Calculated properties

| crystal | symmetry | case | method | result |
|---|---|---|---|---|
| cubic CeNiBi | No. 216 | - | PBEsol | unit cell dimension a 6.498 Å; mass density 9.873 g/cc; mean nearest-neighbour distance 2.814 Å; Ce–neighbour distance averaged over the 4 closest atoms 2.814 Å |
| L10 AuCu | - | silver-on-gold substitution, 1-in-16 replacement | r2SCAN | unit cell dimension a 2.869 Å; c 3.525 Å; average distance from the dopant site to its 12 nearest neighbors 2.751 Å; ΔV/V (per-atom volumes) -0.056 % |
| monoclinic MgCdZnO3 | No. 10 | gallium-on-zinc substitution (site 2 of 2), x_Ga = 25% | r2SCAN | unit cell dimension a 5.481 Å; lattice constant b 3.129 Å; c 7.670 Å; average distance from the dopant site to its 6 nearest neighbors 2.031 Å; ΔV/V (per-atom volumes) 1.042 % |
| trigonal Mn2AlO6 | No. 162 | - | r2SCAN | unit cell dimension a 4.727 Å; c 4.166 Å; mass density 4.797 g/cc; mean nearest-neighbour distance 1.870 Å; shortest nearest-neighbor distance 1.863 Å |
| NiSi | - | (001) film, about 11 Å thick | PBEsol | unit cell dimension a 3.376 Å; lattice constant b 5.082 Å; mean nearest-neighbour distance 2.259 Å; out-of-plane distance between the outermost atoms 9.515 Å |
| cubic Mn2CoSn | No. 216 | iron-on-tin substitution, x_Fe = 25% | PBEsol | unit cell dimension a 5.835 Å; average distance from the dopant site to its 8 nearest neighbors 2.372 Å; ΔV/V (per-atom volumes) -4.114 % |
| Pb3Sn2SSe4 | I4/mmm | - | r2SCAN | unit cell dimension a 4.297 Å; c 30.38 Å |
| hexagonal Sr5Bi3 | No. 193 | lanthanum-on-strontium substitution (14-fold site), 1-in-20 replacement | PBEsol | unit cell dimension a 9.612 Å; c 7.404 Å; average distance from the dopant site to its 14 nearest neighbors 3.769 Å; ΔV/V (per-atom volumes) -0.514 % |
| tetragonal Sr3Ir4Ga4 | No. 121 | silicon-on-gallium substitution, 1-in-12 replacement | r2SCAN | unit cell dimension a 7.734 Å; c 7.736 Å; average distance from the dopant site to its 4 nearest neighbors 2.405 Å; ΔV/V (per-atom volumes) -0.631 % |
| monoclinic CaPt2AuO6 | No. 12 | - | r2SCAN | unit cell dimension a 7.216 Å; lattice constant b 10.25 Å; c 3.330 Å |
| tetragonal IrRhNi2Al4 | No. 123 | copper-on-nickel substitution, 1-in-8 replacement | PBEsol | unit cell dimension a 2.938 Å; c 11.67 Å; average distance from the dopant site to its 8 nearest neighbors 2.527 Å; ΔV/V (per-atom volumes) 0.517 % |
| tetragonal ordered Ba2.5Ca0.5Mg2 | No. 123 | aluminum-on-magnesium substitution (site 2 of 2), 1-in-16 replacement | r2SCAN | unit cell dimension a 4.333 Å; c 23.46 Å; average distance from the dopant site to its 8 nearest neighbors 3.632 Å; ΔV/V (per-atom volumes) -0.929 % |
| Ca2Ag | Pnma | - | r2SCAN | unit cell dimension a 6.200 Å; lattice constant b 4.394 Å; c 14.61 Å |
| hexagonal Ca3NSb | No. 194 | silicon-on-antimony substitution, 1-in-6 replacement | r2SCAN | unit cell dimension a 6.839 Å; c 5.886 Å; average distance from the dopant site to its 12 nearest neighbors 3.480 Å; ΔV/V (per-atom volumes) -1.719 % |
| monoclinic Ga6N3P2As | No. 6 | cadmium-on-gallium substitution (site 4 of 6), 1-in-12 replacement | r2SCAN | unit cell dimension a 6.332 Å; lattice constant b 3.472 Å; c 8.656 Å; avg. dopant–NN distance 2.147 Å; ΔV/V (per-atom volumes) 1.346 % |
| orthorhombic ordered VMoGe1.5Si2.5 | No. 38 | manganese-on-vanadium substitution (next to 3 Ge and 7 Si), 1-in-6 replacement | r2SCAN | unit cell dimension a 9.074 Å; lattice constant b 4.542 Å; c 7.890 Å; average distance from the dopant site to its 10 nearest neighbors 2.603 Å; ΔV/V (per-atom volumes) -0.755 % |
| tetragonal La6Rh4Pd | No. 121 | - | r2SCAN | unit cell dimension a 5.808 Å; c 16.70 Å |
| orthorhombic MgCd2SSe2 | No. 36 | tellurium-on-selenium substitution, 1-in-12 replacement | HSE06 | unit cell dimension a 12.80 Å; lattice constant b 7.357 Å; c 6.910 Å; average distance from the dopant site to its 4 nearest neighbors 2.784 Å; ΔV/V (per-atom volumes) 1.191 % |
| Ca2ZnSi | Fm-3m | - | r2SCAN | unit cell dimension a 7.216 Å; mass density 3.069 g/cc; mean nearest-neighbour distance 3.125 Å; Zn–neighbour distance averaged over the 8 closest atoms 3.125 Å |
| V6IrNi | Pm-3 | Ru substituting for Ir, 1 in 4 | r2SCAN | unit cell dimension a 4.699 Å; average distance from the dopant site to its 12 nearest neighbors 2.627 Å; ΔV/V (per-atom volumes) -0.112 % |
| orthorhombic SrCu2O3 | No. 65 | nitrogen-on-oxygen substitution (3-fold site), 1-in-18 replacement | r2SCAN | unit cell dimension a 3.914 Å; lattice constant b 11.48 Å; c 3.528 Å; average distance from the dopant site to its 3 nearest neighbors 1.887 Å; ΔV/V (per-atom volumes) 0.176 % |
| Y5S7 | C2/m | P substituting for S (site 2 of 4), 1 in 21 | r2SCAN | unit cell dimension a 12.82 Å; lattice constant b 3.826 Å; c 11.65 Å; average distance from the dopant site to its 4 nearest neighbors 2.679 Å; ΔV/V (per-atom volumes) 0.619 % |
| α-Sr2VO4 | No. 139 | nickel-on-vanadium substitution, 1-in-5 replacement | r2SCAN | unit cell dimension a 3.818 Å; c 12.60 Å; average distance from the dopant site to its 6 nearest neighbors 2.031 Å; ΔV/V (per-atom volumes) 0.414 % |
| Mo2AsP | P-6m2 | Mn substituting for Mo, 1 in 18 | r2SCAN | unit cell dimension a 3.280 Å; c 6.538 Å; average distance from the dopant site to its 6 nearest neighbors 2.494 Å; ΔV/V (per-atom volumes) -0.078 % |
| monoclinic Yb2OS2 | No. 14 | - | r2SCAN | unit cell dimension a 8.121 Å; lattice constant b 6.721 Å; c 6.738 Å; mass density 7.808 g/cc; mean nearest-neighbour distance 2.392 Å; lattice parameter β (conventional cell) 99.63 degrees |
| cubic Ba4SrB3N6 | No. 229 | calcium-on-barium substitution, 1-in-8 replacement | r2SCAN | unit cell dimension a 7.934 Å; average distance from the dopant site to its 6 nearest neighbors 2.656 Å; ΔV/V (per-atom volumes) -2.633 % |
| orthorhombic MnFeCo3Ni3 | No. 47 | - | r2SCAN | unit cell dimension a 3.434 Å; lattice constant b 3.644 Å; c 7.153 Å |
| monoclinic SnGe4Si | No. 8 | - | PBEsol | unit cell dimension a 13.54 Å; lattice constant b 4.096 Å; c 11.56 Å |
| trigonal In2AlP2As | No. 156 | ruthenium-on-indium substitution (site 1 of 4), 1-in-16 replacement | r2SCAN | unit cell dimension a 4.102 Å; c 20.14 Å; average distance from the dopant site to its 4 nearest neighbors 2.343 Å; ΔV/V (per-atom volumes) -1.223 % |
| tetragonal AgCuZnGeTe4 | No. 82 | - | r2SCAN | unit cell dimension a 6.130 Å; c 12.29 Å |
| Ti3InN | Cmmm | - | r2SCAN | unit cell dimension a 8.446 Å; lattice constant b 11.71 Å; c 3.089 Å |
| tetragonal TaNi9Sb2 | No. 123 | - | r2SCAN | unit cell dimension a 3.671 Å; c 11.05 Å |